Relaxed structures from a DFT study of these cases:
- C on Si's site with added F near the interface of SiO2 on the polar faces of 4H-SiC
- C on Si's site near the interface of SiO2 on the polar faces of 4H-SiC

They can include metastable forms and reference structures, such as a clean host or a free molecule. Learned potentials proposed many of the starting structures, and made any amorphous part.

A periodic cell (C92FH8O63Si119, charge +1), relaxed in r2SCAN:
283
Lattice="11.0972 0 0 -0.4268 11.089 0 -0.8096 0.6209 25.9901" pbc="T T T"
C 4.061 4.648 0.5
C 4.932 1.645 0.637
C 3.169 7.639 0.619
C 7.958 1.056 0.728
C 0.97 5.316 0.724
C 6.157 6.878 0.695
C 8.276 9.04 0.697
C 2.315 10.574 0.749
C 10.848 0.125 0.756
C 1.883 2.396 0.753
C 10.01 3.067 0.778
C 7.031 3.907 0.773
C 9.183 6.082 0.811
C 0.183 8.303 0.798
C 5.302 9.829 0.778
Si 3.625 2.912 1.22
Si 2.753 5.868 1.16
Si 6.594 2.191 1.336
Si 5.736 5.146 1.286
Si 7.852 7.336 1.345
Si 4.875 8.099 1.323
Si 1.895 8.832 1.332
Si 7.033 10.336 1.257
Si 4.031 11.057 1.35
Si 1.456 0.674 1.367
Si 0.603 3.594 1.373
Si 8.736 4.334 1.382
Si -0.226 6.601 1.431
Si 9.983 9.512 1.369
Si 9.632 1.381 1.482
C 2.75 5.863 3.125
C 6.593 2.172 3.227
C 3.618 2.917 3.154
C 5.726 5.131 3.194
C 7.874 7.335 3.233
C 4.878 8.09 3.214
C 1.906 8.82 3.229
C 7.036 10.329 3.184
C 4.033 11.053 3.234
C 1.466 0.682 3.252
C 9.603 1.407 3.32
C 0.618 3.628 3.257
C 8.734 4.376 3.26
C -0.223 6.59 3.291
C 10.003 9.534 3.257
Si 6.171 0.45 3.842
Si 3.181 1.199 3.838
Si 5.307 3.407 3.832
Si 2.34 4.147 3.811
Si 4.447 6.361 3.819
Si 1.496 7.089 3.849
Si 6.591 8.589 3.826
Si 0.212 1.913 3.907
Si 8.298 2.651 3.878
Si 10.444 4.861 3.886
Si 7.435 5.612 3.851
Si 9.577 7.819 3.888
Si 3.606 9.324 3.855
Si 0.622 10.039 3.875
Si 8.733 10.769 3.881
C 6.172 0.442 5.737
C 3.177 1.2 5.741
C 5.309 3.405 5.742
C 2.343 4.153 5.733
C 4.453 6.37 5.739
C 6.591 8.589 5.736
C 0.207 1.918 5.787
C 8.299 2.652 5.764
C 10.441 4.867 5.771
C 7.436 5.614 5.753
C 1.49 7.091 5.757
C 9.574 7.821 5.784
C 3.608 9.326 5.76
C 0.629 10.04 5.783
C 8.74 10.778 5.762
Si 1.483 0.686 6.394
Si 9.588 1.419 6.37
Si 6.585 2.163 6.361
Si 3.607 2.916 6.372
Si 0.642 3.65 6.375
Si 8.726 4.38 6.369
Si 5.723 5.133 6.365
Si 2.762 5.868 6.388
Si -0.222 6.594 6.375
Si 7.848 7.343 6.376
Si 4.888 8.096 6.365
Si 1.917 8.808 6.4
Si 10.013 9.547 6.396
Si 7.033 10.311 6.359
Si 4.03 11.062 6.354
C 9.596 1.422 8.246
C 7.045 10.328 8.243
C 4.023 11.071 8.246
C 1.481 0.682 8.291
C 6.58 2.159 8.252
C 3.601 2.909 8.277
C 0.65 3.652 8.26
C 8.726 4.38 8.254
C 5.709 5.137 8.264
C 2.764 5.87 8.305
C -0.223 6.597 8.26
C 7.826 7.346 8.279
C 4.896 8.117 8.293
C 1.928 8.798 8.32
C 10.014 9.546 8.288
Si 10.047 3.136 8.849
Si 6.987 3.887 8.837
Si 9.145 6.134 8.839
Si 5.331 9.875 8.81
Si 7.897 0.97 8.887
Si 4.877 1.695 8.916
Si 1.904 2.413 8.924
Si 4.017 4.615 8.929
Si 1.05 5.368 8.917
Si 6.107 6.852 8.938
Si 0.204 8.31 8.911
Si 8.29 9.069 8.895
Si 2.337 10.539 8.91
Si -0.663 11.28 8.904
Si 3.236 7.575 8.961
C 10.066 3.136 10.713
C 6.977 3.871 10.691
C 9.105 6.147 10.691
C 5.397 10.224 10.666
C 7.941 1.035 10.804
C 1.892 2.399 10.839
C 3.998 4.586 10.845
C 1.04 5.363 10.835
C 0.227 8.288 10.804
C 8.259 9.065 10.793
C 2.339 10.52 10.805
C -0.676 11.274 10.802
C 4.87 1.726 10.854
C 5.959 6.81 10.913
C 3.376 7.527 10.949
Si 8.722 4.369 11.117
Si 1.459 0.661 11.418
Si 5.724 5.016 11.438
Si -0.287 6.569 11.419
Si 7.795 7.312 11.417
Si 10.014 9.536 11.405
Si 7.126 10.441 11.414
Si 9.624 1.472 11.46
Si 6.609 2.193 11.458
Si 3.569 2.901 11.52
Si 0.603 3.628 11.472
Si 2.743 5.79 11.511
Si 1.947 8.787 11.46
F 5.4 9.002 11.484
Si 3.978 11.124 11.47
C 4.758 7.525 11.637
C 8.717 4.306 12.841
C 1.462 0.637 13.274
C 5.789 4.99 13.307
C -0.317 6.506 13.319
C 7.874 7.226 13.284
C 4.837 7.823 13.264
C 1.845 8.753 13.311
C 9.993 9.528 13.275
C 6.996 10.252 13.288
C 9.573 1.424 13.442
C 6.61 2.131 13.391
C 0.538 3.59 13.426
C 2.735 5.782 13.406
C 4.02 10.918 13.372
C 3.562 2.864 13.487
Si 7.608 5.39 13.821
Si 8.342 2.844 13.901
Si 10.17 4.76 13.875
Si 1.384 7.026 13.929
Si 9.56 7.786 13.861
Si 6.618 8.459 13.89
Si 0.593 10.011 13.904
Si 8.702 10.745 13.936
Si 6.158 0.383 13.965
Si 3.151 1.083 13.975
Si 0.212 1.836 14.012
Si 5.331 3.336 14.005
Si 4.504 6.154 13.978
Si 3.541 9.116 13.969
Si 2.208 4.126 14.09
C 8.695 4.375 15.169
H 1.22 7.125 15.374
O 9.453 7.912 15.484
O 6.889 8.537 15.532
O 0.65 10.172 15.548
O 6.03 0.386 15.578
O 2.961 0.948 15.601
O 5.495 3.553 15.634
O 4.784 6.094 15.591
O 3.406 8.818 15.59
O 8.661 10.48 15.561
O 0.437 1.627 15.665
O 1.963 4.415 15.701
Si 8.384 8.968 16.121
Si 1.525 0.502 16.241
H 8.673 4.414 16.254
Si 5.175 4.842 16.568
Si 6.206 0.693 17.149
H 10.41 1.742 17.129
Si 2.38 5.081 17.134
O 2.439 6.698 17.089
Si 3.101 8.186 17.086
O 7.439 1.725 17.299
O 3.859 4.507 17.438
O 6.265 5.229 17.683
O 8.654 8.911 17.684
O 4.873 1.403 17.754
O 4.547 8.115 17.782
O 1.219 11.478 17.837
O 6.061 10.344 17.858
O 9.999 1.48 17.963
O 2.116 9.096 17.995
Si 8.585 2.11 18.379
O 1.483 4.544 18.363
O 8.707 3.734 18.494
O 8.929 6.437 18.683
Si 5.564 9.011 18.651
Si 8.36 7.936 18.94
Si 1.483 10.274 18.924
O 6.75 8.003 19.082
Si 4.548 2.163 19.157
O 2.988 2.56 19.29
Si 5.884 4.982 19.287
O 5.492 3.424 19.421
Si 8.701 5.029 19.474
O 0.061 9.943 19.602
Si 1.878 3.655 19.682
O 8.125 1.421 19.768
H 4.829 5.872 19.762
O 4.83 9.5 19.985
O 0.53 2.937 20.221
O 7.237 5.175 20.152
O 2.493 10.605 20.165
O 4.954 1.107 20.3
O 9.044 8.549 20.253
O 9.814 4.824 20.617
Si 4.042 10.711 20.683
Si 10.089 9.658 20.785
O 2.429 4.61 20.899
Si 8.654 1.13 21.264
Si -0.523 3.561 21.299
O 9.251 10.957 21.264
O 9.502 2.441 21.722
O 1.051 6.675 21.75
O -0.223 9.014 22.047
O 7.341 0.885 22.199
Si 1.638 5.223 22.184
O 4.51 10.621 22.232
O 0.391 4.197 22.502
Si 0.201 7.632 22.744
Si 5.609 11.5 23.062
O 9.966 6.804 23.196
O 2.517 5.492 23.518
O 5.203 1.559 23.805
O 1.15 7.924 24.031
O 8.824 4.48 24.097
O 4.14 3.712 24.227
O 9.761 2.051 24.316
O 5.075 6.007 24.305
O 3.938 8.204 24.265
O 6.682 8.255 24.275
O 2.382 10.133 24.327
O 8.705 10.393 24.326
O 6.151 10.66 24.321
O -0.005 11.255 24.325
O 2.615 1.606 24.363
Si 9.588 5.894 24.468
Si 3.682 5.183 24.603
Si 4.078 2.212 24.737
Si 5.321 7.529 24.813
Si 2.441 8.577 24.754
Si 7.317 9.681 24.832
Si 1.495 11.337 24.894
Si 9.628 11.643 24.879
Si 8.79 3.141 25.038
O 7.435 2.161 25.32
O -0.095 5.68 25.284
O 8.554 6.787 25.354
H 0.99 3.028 25.647
H 6.253 4.52 25.668
H -0.646 8.873 25.692
H 4.459 10.459 25.675

A periodic cell (C92FH8O63Si119, charge +2, net moment 1 μB), relaxed in r2SCAN:
283
Lattice="11.0972 0 0 -0.4268 11.089 0 -0.8096 0.6209 25.9901" pbc="T T T"
C 4.064 4.615 0.5
C 4.938 1.62 0.648
C 3.182 7.608 0.612
C 7.977 1.022 0.721
C 0.971 5.271 0.698
C 6.174 6.842 0.687
C 8.291 9.011 0.688
C 10.866 0.095 0.755
C 1.896 2.365 0.757
C 10.024 3.026 0.774
C 7.041 3.863 0.762
C 9.205 6.034 0.781
C 0.2 8.273 0.791
C 5.315 9.801 0.773
C 2.331 10.546 0.753
Si 3.633 2.883 1.238
Si 2.765 5.846 1.163
Si 6.599 2.153 1.343
Si 5.746 5.11 1.28
Si 7.86 7.319 1.342
Si 4.888 8.072 1.32
Si 1.913 8.809 1.335
Si 7.041 10.307 1.262
Si 1.472 0.645 1.38
Si 0.607 3.553 1.384
Si 8.745 4.287 1.379
Si -0.21 6.588 1.436
Si 9.993 9.49 1.37
Si 4.043 11.03 1.359
Si 9.645 1.344 1.493
C 2.754 5.821 3.111
C 6.609 2.124 3.232
C 3.629 2.876 3.17
C 5.742 5.084 3.178
C 7.897 7.295 3.217
C 4.89 8.05 3.204
C 1.92 8.788 3.224
C 7.05 10.292 3.184
C 4.051 11.017 3.241
C 1.486 0.652 3.265
C 9.616 1.367 3.33
C 0.629 3.589 3.26
C 8.749 4.333 3.251
C -0.205 6.551 3.277
C 10.018 9.505 3.253
Si 5.321 3.362 3.838
Si 2.351 4.107 3.824
Si 7.449 5.571 3.841
Si 4.457 6.312 3.799
Si 1.515 7.062 3.85
Si 6.605 8.553 3.821
Si 6.183 0.405 3.87
Si 3.203 1.155 3.873
Si 0.223 1.876 3.927
Si 8.309 2.61 3.891
Si 10.455 4.824 3.888
Si 9.598 7.793 3.881
Si 3.619 9.293 3.861
Si 0.638 10.012 3.883
Si 8.738 10.732 3.9
C 5.325 3.351 5.738
C 2.351 4.109 5.741
C 7.454 5.575 5.729
C 4.459 6.301 5.689
C 1.51 7.063 5.747
C 6.607 8.538 5.714
C 6.188 0.388 5.773
C 3.213 1.143 5.791
C 0.213 1.88 5.803
C 8.306 2.611 5.773
C 10.454 4.836 5.766
C 9.608 7.794 5.756
C 3.625 9.284 5.755
C 0.647 10.016 5.78
C 8.737 10.732 5.785
Si 5.74 5.081 6.336
Si 7.891 7.307 6.337
Si 4.892 8.018 6.305
Si 1.5 0.655 6.42
Si 9.588 1.375 6.397
Si 6.596 2.114 6.393
Si 3.625 2.875 6.397
Si 0.646 3.615 6.389
Si 8.739 4.342 6.369
Si 2.775 5.831 6.383
Si -0.198 6.566 6.369
Si 1.933 8.785 6.404
Si 10.039 9.517 6.396
Si 7.03 10.241 6.407
Si 4.071 10.985 6.44
C 8.738 4.346 8.243
C 5.737 5.079 8.219
C -0.191 6.584 8.244
C 7.902 7.318 8.207
C 4.898 7.964 8.158
C 1.5 0.672 8.312
C 9.572 1.372 8.27
C 6.582 2.107 8.284
C 3.618 2.88 8.297
C 0.641 3.629 8.27
C 2.767 5.849 8.297
C 1.948 8.795 8.313
C 10.058 9.53 8.275
C 7.036 10.222 8.316
C 4.097 10.946 8.393
Si 7.001 3.848 8.838
Si 9.189 6.099 8.816
Si 6.199 6.795 8.792
Si 7.861 0.881 8.94
Si 1.909 2.414 8.941
Si 10.032 3.095 8.861
Si 4.038 4.618 8.919
Si 1.059 5.35 8.919
Si 3.245 7.569 8.939
Si 0.236 8.299 8.911
Si 8.366 9.022 8.898
Si 5.378 9.553 8.933
Si -0.651 11.267 8.918
Si 4.88 1.65 8.979
Si 2.352 10.531 8.955
C 10.014 3.097 10.724
C 6.96 3.92 10.688
C 9.197 6.118 10.663
C 6.242 7.017 10.674
C 7.805 0.858 10.838
C 4.021 4.739 10.826
C 1.055 5.386 10.83
C 0.264 8.314 10.803
C 5.747 8.602 10.811
C 8.45 9.029 10.78
C 2.289 10.6 10.849
C -0.681 11.309 10.812
C 4.79 1.849 10.91
C 1.881 2.477 10.851
C 3.341 7.674 10.941
Si 8.72 4.377 11.114
F 5.076 10.627 11.067
Si 1.411 0.756 11.449
Si 5.749 5.214 11.383
Si -0.246 6.593 11.414
Si 7.969 7.323 11.367
Si 10.084 9.572 11.419
Si 7.052 10.07 11.446
Si 9.525 1.418 11.468
Si 6.568 2.209 11.473
Si 3.543 3.064 11.533
Si 0.563 3.661 11.481
Si 2.744 5.917 11.499
Si 1.917 8.869 11.479
C 4.645 8.09 11.633
Si 3.759 11.354 11.643
C 8.702 4.377 12.836
C 5.778 5.163 13.25
C 7.872 7.307 13.244
C 4.805 8.085 13.193
C 1.428 0.748 13.307
C -0.323 6.578 13.311
C 1.822 8.86 13.33
C 9.994 9.602 13.288
C 6.957 10.29 13.301
C 9.522 1.479 13.446
C 6.574 2.231 13.4
C 0.51 3.671 13.432
C 2.718 5.912 13.388
C 3.53 3.015 13.498
C 3.932 11.086 13.474
Si 7.602 5.487 13.799
Si 8.311 2.925 13.904
Si 10.148 4.841 13.876
Si 4.481 6.348 13.899
Si 1.364 7.131 13.934
Si 9.554 7.858 13.857
Si 6.6 8.545 13.881
Si 0.571 10.115 13.936
Si 8.669 10.799 13.935
Si 6.133 0.477 13.972
Si 0.153 1.924 14.026
Si 5.31 3.491 13.972
Si 3.485 9.283 14.02
Si 3.087 1.261 14.054
Si 2.177 4.258 14.087
C 8.669 4.464 15.164
H 1.198 7.222 15.377
O 4.771 6.285 15.518
O 9.44 7.96 15.48
O 6.871 8.544 15.525
O 6.056 0.438 15.582
O 5.496 3.744 15.588
O 3.377 8.959 15.624
O 0.65 10.282 15.576
O 8.624 10.515 15.557
O 2.874 1.161 15.671
O 0.34 1.712 15.684
O 1.904 4.558 15.689
Si 8.356 9.001 16.119
H 8.641 4.512 16.249
Si 1.455 0.627 16.284
Si 5.158 5.037 16.514
H 10.35 1.806 17.133
Si 2.349 5.212 17.119
O 2.389 6.83 17.09
Si 3.075 8.302 17.112
Si 6.204 0.744 17.154
O 7.411 1.8 17.318
O 3.845 4.669 17.373
O 6.24 5.398 17.648
O 4.851 1.427 17.742
O 8.625 8.952 17.682
O 4.526 8.191 17.793
O 1.576 0.494 17.875
O 6.074 10.397 17.857
O 9.966 1.542 17.98
O 2.11 9.22 18.027
Si 8.556 2.175 18.4
O 1.481 4.655 18.36
O 8.679 3.798 18.512
O 8.911 6.499 18.7
Si 5.548 9.084 18.66
Si 8.333 7.995 18.95
Si 1.453 10.382 18.953
Si 4.538 2.241 19.118
O 6.724 8.073 19.112
O 2.98 2.651 19.234
Si 5.855 5.079 19.24
O 5.489 3.509 19.313
Si 8.668 5.095 19.487
O 0.048 10.007 19.638
Si 1.873 3.736 19.655
H 4.785 5.934 19.743
O 8.107 1.478 19.791
O 4.796 9.607 19.971
O 7.192 5.25 20.138
O 0.518 3.026 20.191
O 2.464 10.731 20.188
O 4.938 1.223 20.302
O 9.021 8.612 20.261
O 9.771 4.884 20.643
Si 4.023 10.823 20.674
Si 10.069 9.707 20.805
O 2.439 4.655 20.896
Si 8.654 1.184 21.277
Si -0.533 3.623 21.285
O 9.242 11.007 21.3
O 9.513 2.491 21.728
O 1.06 6.717 21.747
O -0.255 9.039 22.068
O 7.351 0.942 22.232
Si 1.644 5.26 22.175
O 4.496 10.707 22.223
O 0.387 4.247 22.495
Si 0.193 7.656 22.737
Si 5.621 11.522 23.067
O 9.968 6.798 23.189
O 2.514 5.519 23.523
O 5.245 1.559 23.878
O 1.135 7.932 24.039
O 8.835 4.445 24.097
O 4.099 3.688 24.216
O 9.787 2.016 24.31
O 5.087 5.967 24.31
O 3.95 8.166 24.258
O 6.707 8.21 24.282
O 2.419 10.111 24.337
O 8.718 10.361 24.327
O 6.155 10.612 24.286
O 0.014 11.206 24.331
O 2.621 1.578 24.368
Si 9.598 5.86 24.433
Si 3.676 5.165 24.592
Si 4.075 2.196 24.749
Si 2.452 8.55 24.743
Si 5.333 7.493 24.801
Si 7.324 9.654 24.814
Si 1.513 11.305 24.893
Si 9.648 11.606 24.872
Si 8.814 3.098 25.031
O 7.467 2.109 25.325
O -0.095 5.683 25.284
O 8.579 6.751 25.356
H 1.006 2.997 25.652
H 6.264 4.463 25.657
H -0.629 8.844 25.686
H 4.474 10.437 25.67

A periodic cell (C92FH8O63Si119, charge +2, net moment 1 μB), relaxed in r2SCAN:
283
Lattice="11.0972 0 0 -0.4268 11.089 0 -0.8096 0.6209 25.9901" pbc="T T T"
C 4.056 4.636 0.477
C 4.926 1.639 0.623
C 3.175 7.628 0.599
C 10.852 0.11 0.735
C 7.963 1.042 0.697
C 1.884 2.385 0.732
C 7.029 3.885 0.744
C 0.96 5.289 0.682
C 6.167 6.86 0.669
C 8.282 9.025 0.674
C 5.304 9.818 0.749
C 2.318 10.563 0.727
C 10.01 3.045 0.754
C 9.193 6.051 0.766
C 0.188 8.289 0.77
Si 2.756 5.865 1.143
Si 3.622 2.904 1.209
Si 7.03 10.326 1.235
Si 6.587 2.174 1.319
Si 5.735 5.131 1.263
Si 7.851 7.335 1.328
Si 4.88 8.09 1.3
Si 1.9 8.826 1.313
Si 4.03 11.048 1.33
Si 1.457 0.662 1.351
Si 0.594 3.571 1.363
Si 8.732 4.306 1.364
Si -0.223 6.605 1.419
Si 9.982 9.505 1.352
Si 9.631 1.362 1.47
C 3.619 2.899 3.138
C 2.745 5.841 3.094
C 1.469 0.67 3.234
C 6.598 2.149 3.207
C 0.617 3.609 3.239
C 8.736 4.354 3.236
C 5.731 5.107 3.163
C 7.885 7.314 3.203
C 4.881 8.07 3.183
C 1.904 8.805 3.2
C 10.004 9.52 3.233
C 7.04 10.313 3.157
C 4.037 11.038 3.209
C 9.603 1.388 3.305
C -0.221 6.569 3.261
Si 6.172 0.43 3.833
Si 3.184 1.181 3.829
Si 5.309 3.385 3.816
Si 2.339 4.124 3.798
Si 7.437 5.591 3.829
Si 4.448 6.337 3.784
Si 1.5 7.077 3.828
Si 6.596 8.575 3.798
Si 3.605 9.312 3.826
Si 0.21 1.895 3.902
Si 8.298 2.631 3.87
Si 10.443 4.842 3.873
Si 9.583 7.81 3.869
Si 0.621 10.03 3.856
Si 8.729 10.753 3.874
C 6.174 0.418 5.728
C 3.184 1.174 5.732
C 5.315 3.377 5.72
C 2.343 4.122 5.712
C 7.444 5.596 5.721
C 4.452 6.334 5.682
C 1.493 7.073 5.724
C 6.6 8.567 5.69
C 3.606 9.307 5.714
C 0.202 1.898 5.778
C 8.299 2.633 5.753
C 10.443 4.851 5.753
C 9.589 7.808 5.751
C 0.623 10.031 5.752
C 8.733 10.756 5.756
Si 5.73 5.107 6.329
Si 2.764 5.838 6.35
Si 7.869 7.328 6.333
Si 4.888 8.064 6.288
Si 1.484 0.669 6.386
Si 9.582 1.397 6.376
Si 6.59 2.138 6.364
Si 3.615 2.889 6.367
Si 0.64 3.629 6.37
Si 8.729 4.362 6.362
Si -0.216 6.577 6.362
Si 1.91 8.8 6.357
Si 10.017 9.532 6.386
Si 7.025 10.279 6.36
Si 4.037 11.028 6.352
C 8.729 4.365 8.243
C 5.725 5.113 8.219
C -0.215 6.585 8.244
C 7.864 7.339 8.216
C 4.891 8.063 8.154
C 4.035 11.022 8.25
C 1.483 0.671 8.278
C 9.576 1.395 8.253
C 6.584 2.131 8.254
C 3.618 2.881 8.272
C 0.645 3.633 8.252
C 2.763 5.839 8.255
C 1.914 8.8 8.253
C 10.02 9.534 8.276
C 7.026 10.281 8.253
Si 6.992 3.867 8.836
Si 9.155 6.122 8.831
Si 6.157 6.843 8.801
Si 3.208 7.57 8.821
Si 5.313 9.775 8.813
Si 7.872 0.914 8.911
Si 4.888 1.641 8.929
Si 1.911 2.402 8.916
Si 10.037 3.113 8.85
Si 4.036 4.601 8.9
Si 1.056 5.354 8.904
Si 0.214 8.301 8.899
Si 8.303 9.049 8.892
Si 2.337 10.524 8.899
Si -0.66 11.27 8.902
C 10.041 3.11 10.715
C 6.959 3.894 10.694
C 9.114 6.154 10.69
C 6.002 6.985 10.736
C 5.266 9.564 10.711
C 7.846 0.89 10.83
C 1.907 2.412 10.822
C 4.038 4.582 10.812
C 1.079 5.381 10.817
C 3.422 7.622 10.757
C 0.261 8.294 10.798
C 8.321 9.051 10.795
C 2.328 10.529 10.793
C -0.665 11.28 10.792
C 4.891 1.591 10.864
C 4.896 8.044 10.867
Si 8.717 4.375 11.118
Si 1.471 0.682 11.41
Si 5.718 5.146 11.401
Si -0.259 6.578 11.408
Si 7.821 7.361 11.42
Si 1.989 8.814 11.436
Si 10.047 9.547 11.398
Si 9.578 1.42 11.459
Si 6.595 2.165 11.457
Si 3.604 2.868 11.5
Si 0.613 3.636 11.461
Si 2.834 5.86 11.45
Si 7 10.208 11.458
Si 4.021 10.912 11.483
F 5.003 8.413 12.651
C 8.732 4.352 12.842
C 1.483 0.678 13.262
C 5.804 5.118 13.3
C -0.281 6.538 13.307
C 1.927 8.79 13.332
C 10.026 9.559 13.258
C 9.588 1.456 13.433
C 6.622 2.177 13.381
C 0.57 3.632 13.411
C 2.808 5.875 13.36
C 7.87 7.294 13.35
C 7.011 10.25 13.384
C 4.024 10.951 13.429
C 3.588 2.916 13.457
Si 7.638 5.443 13.839
Si 8.357 2.882 13.895
Si 10.196 4.796 13.867
Si 1.43 7.067 13.917
Si 9.614 7.826 13.871
Si 0.619 10.049 13.886
Si 8.747 10.783 13.947
Si 6.167 0.43 13.998
Si 3.167 1.144 13.965
Si 0.236 1.876 14.007
Si 5.349 3.404 13.971
Si 2.252 4.194 14.047
Si 4.532 6.24 14.092
C 4.921 8.075 14.091
Si 6.745 8.549 14.237
Si 3.476 9.281 14.313
C 8.724 4.402 15.171
H 1.301 7.11 15.368
O 9.661 7.982 15.501
O 0.636 10.223 15.526
O 6.047 0.452 15.61
O 2.967 1.002 15.594
O 5.517 3.545 15.606
O 8.834 10.557 15.583
O 0.461 1.67 15.664
O 2.016 4.48 15.66
O 4.728 6.016 15.693
O 7.17 8.595 15.815
O 3.089 9.072 15.888
Si 1.541 0.53 16.242
Si 8.687 9.066 16.235
H 8.709 4.435 16.257
Si 5.163 4.757 16.621
H 10.421 1.805 17.104
Si 2.389 5.065 17.143
Si 6.213 0.794 17.177
O 2.446 6.685 17.175
O 7.47 1.799 17.318
Si 2.993 8.213 17.284
O 3.839 4.421 17.48
O 6.26 5.145 17.726
O 4.901 1.555 17.765
O 4.514 8.188 17.819
O 8.968 9.013 17.795
O 1.268 11.432 17.831
O 6.026 10.449 17.898
O 10.036 1.553 17.954
O 1.456 4.492 18.332
O 1.982 8.974 18.283
Si 8.625 2.172 18.393
O 8.738 3.794 18.532
Si 5.577 9.08 18.645
O 8.965 6.51 18.723
Si 8.444 8.027 18.974
O 6.831 8.118 18.966
Si 1.443 10.311 19.024
Si 4.541 2.213 19.211
Si 5.883 5.017 19.341
O 2.964 2.538 19.355
Si 8.717 5.099 19.498
O 5.43 3.491 19.587
Si 1.851 3.652 19.682
O 0.008 10.121 19.718
O 8.172 1.458 19.776
H 4.86 5.973 19.755
O 4.86 9.507 20.018
O 0.5 2.96 20.248
O 7.25 5.237 20.175
O 2.497 10.655 20.224
O 4.992 1.105 20.284
O 9.027 8.61 20.353
O 9.826 4.898 20.648
Si 4.058 10.725 20.693
O 2.402 4.649 20.87
Si 10.056 9.74 20.88
Si 8.639 1.202 21.295
Si -0.537 3.617 21.318
O 9.214 11.02 21.393
O 1.048 6.723 21.74
O 9.465 2.526 21.753
O -0.23 9.067 22.114
O 7.314 0.967 22.214
Si 1.633 5.265 22.161
O 4.509 10.646 22.249
O 0.39 4.247 22.519
Si 0.194 7.659 22.744
Si 5.609 11.521 23.064
O 9.958 6.812 23.177
O 2.524 5.533 23.493
O 5.212 1.559 23.847
O 1.138 7.914 24.047
O 8.82 4.463 24.078
O 4.103 3.705 24.198
O 3.944 8.185 24.246
O 2.604 1.597 24.348
O 9.768 2.03 24.299
O 5.087 5.987 24.29
O 6.697 8.234 24.259
O 2.396 10.121 24.311
O 8.717 10.365 24.314
O 6.165 10.65 24.301
O 0 11.23 24.307
Si 9.583 5.875 24.419
Si 3.677 5.183 24.57
Si 4.059 2.212 24.726
Si 2.446 8.564 24.732
Si 5.328 7.512 24.783
Si 7.322 9.667 24.805
Si 1.499 11.321 24.868
Si 9.636 11.62 24.854
Si 8.795 3.118 25.012
O 7.442 2.139 25.302
O -0.111 5.696 25.27
O 8.563 6.767 25.34
H 0.99 3.02 25.627
H 6.255 4.49 25.639
H 4.462 10.45 25.647
H -0.644 8.859 25.665
